First-principles data

Formula; Space group; System; Functional; Result
Pb₆SSe₂Te₃; C2/m; (0 1 0) slab, 19.9 Å thin film; GGA-PBEsol; calculated band gap 0.37 eV
PdSr₂O₃; Immm; -; LDA; calculated gap between filled and empty levels 0.054 eV